palladium metaarsenate (P3̄1m) | PBEsol | volume 10.5 Å3/atom